DFT results

[transition-state theory on rev-vdW-DF2//r²SCAN+rVV10] bare Ru(0001), reaction Ru(EtCp)2 → C14H17Ru* + H* (by C-H scission; Ru(EtCp)2 = bis(ethylcyclopentadienyl)ruthenium) at a full inhibitor layer of butanal (bound by butanal → C4H7O* + ½ H2; 3.8 per nm²), 1.57 nm² cell, gas at 10 Pa (remark: not checked against measurements; the inhibitors move aside, over an unknown barrier; with estimated vibrations): Arrhenius activation energy of the surface reaction starting from the adsorbed state at 250 °C = 1.33 eV, log10[k(250 °C)/s⁻¹] for the adsorbed precursor state reacting = 0.0, log10 kr (reverse reaction, kr in s⁻¹) at 250 °C = 8.2, log10 of the reaction probability at 250 °C = -12.6
[transition-state theory on r²SCAN+rVV10] clean Si(001)-2×1, with one P atom in the nearest like top site that isn't bonded to the site, reaction SiH4(g) → SiH3* + H* (dissociative adsorption) at the two atoms of one dimer (bare Si and bare Si), 2.36 nm² cell (remark: this method missed its lab check on barriers): log10 of the rate in s⁻¹ per unoccupied site for gas-phase reactant at 1 Torr crossing the barrier at 400 °C = 3.4, log10 of the rate in s⁻¹ per unoccupied site for gas-phase reactant at 1 Torr crossing the barrier at 600 °C = 3.3, log10 of the rate in s⁻¹ per unoccupied site for gas-phase reactant at 1 Torr crossing the barrier at 800 °C = 3.3, log10 of the rate in s⁻¹ per unoccupied site for gas-phase reactant at 1 Torr crossing the barrier at 1000 °C = 3.3, lg(k/s⁻¹), adsorbed state → TS, at 400 °C = 10.4, lg(k/s⁻¹), adsorbed state → TS, at 600 °C = 10.8
[LAK + Landauer transport] Σ83 (992)[1-10] symmetric tilt grain boundary in bcc W (remark: the same calculation in r2SCAN missed its lab check): Sharvin-corrected specific resistance = 1.50 fΩ m², ⟨R⟩, average electron reflection probability = 51.5 %, conductance per area from the Landauer formula = 0.3431 ×10¹⁵ S/m²
[r²SCAN+rVV10] AlN(0001) with a mixed 3:1 NH2:NH3 termination, one group on every top Al atom, reaction RuCpEt(CO)2 → Ru(C5H5)Et(CO)* + CO (RuCpEt(CO)2 = dicarbonyl(cyclopentadienyl)(ethyl)ruthenium), 1.00 nm² cell (remark: the polar slab has an unscreened field): length of the Ru-N bond created by the reaction, measured in the product = 2.44 Å
[DFT-LDA] wurtzite AlN with Ca on 8.33% of the cation sites and Si on 8.33% of the cation sites, (0001) film at +1% biaxial strain, one quasi-random Al40Ca4Si4N48 cell (remark: not checked against measurements): longitudinal wave velocity along the c axis at constant electric displacement = 10.09 km/s
[CCSD(T)//ωB97X-D3(BJ)] gas-phase dissociative ionization e⁻ + Zn(vinyl)2 → Zn(vinyl) + C2H3⁺ + 2 e⁻ (remark: not checked against measurements): Eth (thermochemical, 0 K) = 12.25 eV
[r2SCAN meta-GGA] monoclinic HfO2, N_O, in its lowest form at each charge (remark: not checked against measurements): relaxation volume (charge state +4, electron reservoir at the VBM) = 8.6 Å³, relaxation volume for q = +4, EF at the CBM = 12.1 Å³
[HSE06+rVV10 on r²SCAN+rVV10 geometries] single Ni atom on unsupported 1H-phase WSe2 monolayer with one W atom removed (remark: not checked against measurements; the saddle is unconfirmed; assumes that the spin changes freely; leaving the opening costs more): crossing barrier from the upper face to the lower face, with the landed adatom as initial state = 0.30 eV, out-of-plane diffusion barrier across the sheet from the bottom side, from the landing site = 0.30 eV